Computed values

With r2SCAN+D4, we obtain for CaMg$_{3}$As$_{2}$N$_{6}$ in P1 (remark: doubtful: it includes the strain energy of another functional's geometry) an energy of mixing from Mg2AsN3 and Ca2AsN3 in the Cmc21 structure of 15.84 meV/atom.